First-principles data

crystal & space group & method & formation energy from the elements [eV/atom] \\
\hline
tetragonal WCrO$_{6}$ & P4mm, #99 & LDA & -2.10 \\